Simulation summary

[evGW0 from r2SCAN] CaZrGeO5 in #2: least direct gap by evGW0 = 6.82 eV